DFT results

Within rev-vdW-DF2, Ge8SSe7 (Pm) (+1.5% biaxial strain parallel to (001)) is found to have an average volume per atom of 24 Å3/atom.